DFT results

When glassy Al0.8Sc0.2O0.83N0.45 is calculated with r²SCAN+rVV10 (remark: a learned potential made the glass), the glass-limit thermal conductivity at 300 K from Cahill's formula is 1.4 W/mK, the high-temperature minimum thermal conductivity (Cahill model) is 1.9 W/mK, the longitudinal acoustic (LA) sound velocity v_LA is 8.39 km/s and the transverse acoustic velocity is 4.56 km/s. When glassy Te45Ge28S17Se10 is calculated with r²SCAN+rVV10 (remark: a learned potential made the glass; its conductivities tend to be high), the glass-limit thermal conductivity at 300 K from Cahill's formula is 0.27 W/mK, the high-temperature minimum thermal conductivity (Cahill model) is 0.27 W/mK, the longitudinal acoustic (LA) sound velocity v_LA is 2.32 km/s and the transverse acoustic velocity is 1.30 km/s. When glassy Se68Ge21Te11 is calculated with r²SCAN+rVV10 (remark: a learned potential made the glass; its conductivities tend to be high), the glass-limit thermal conductivity at 300 K from Cahill's formula is 0.24 W/mK, the high-temperature minimum thermal conductivity (Cahill model) is 0.25 W/mK, the longitudinal acoustic (LA) sound velocity v_LA is 2.13 km/s and the transverse acoustic velocity is 1.13 km/s. We ran r²SCAN+rVV10 on glassy ZrO2-Al2O3-Ta2O5 (19.7 mol% Al2O3 and 16.3 mol% Ta2O5, balance ZrO2) (remark: a learned potential made the glass) and found that its glass-limit thermal conductivity at 300 K from Cahill's formula is 1.1 W/mK, its high-temperature minimum thermal conductivity (Cahill model) is 1.2 W/mK, its longitudinal acoustic (LA) sound velocity v_LA is 5.63 km/s and its transverse acoustic velocity is 3.02 km/s. When glassy ZnO-GeO2-WO3 (30 mol% GeO2 and 20 mol% WO3, balance ZnO) is calculated with r²SCAN+rVV10 (remark: a learned potential made the glass), the glass-limit thermal conductivity at 300 K from Cahill's formula is 0.79 W/mK, the high-temperature minimum thermal conductivity (Cahill model) is 0.86 W/mK, the longitudinal acoustic (LA) sound velocity v_LA is 4.20 km/s and the transverse acoustic velocity is 2.22 km/s. We ran r²SCAN+rVV10 on amorphous Si74P26 oxide (remark: a learned potential made the glass; the cells have voids) and found that its glass-limit thermal conductivity at 300 K from Cahill's formula is 1.0 W/mK, its high-temperature minimum thermal conductivity (Cahill model) is 1.1 W/mK, its longitudinal acoustic (LA) sound velocity v_LA is 5.60 km/s and its transverse acoustic velocity is 3.30 km/s. We ran r²SCAN+rVV10 on amorphous As7Se93 (remark: a learned potential made the glass; its conductivities tend to be high) and found that its glass-limit thermal conductivity at 300 K from Cahill's formula is 0.22 W/mK, its high-temperature minimum thermal conductivity (Cahill model) is 0.23 W/mK, its longitudinal acoustic (LA) sound velocity v_LA is 1.95 km/s and its transverse acoustic velocity is 1.03 km/s. When glassy TiO2-Nb2O5-HfO2 (25 mol% Nb2O5 and 7.5 mol% HfO2, balance TiO2) is calculated with r²SCAN+rVV10 (remark: a learned potential made the glass), the glass-limit thermal conductivity at 300 K from Cahill's formula is 1.0 W/mK, the high-temperature minimum thermal conductivity (Cahill model) is 1.2 W/mK, the longitudinal acoustic (LA) sound velocity v_LA is 5.53 km/s and the transverse acoustic velocity is 2.99 km/s.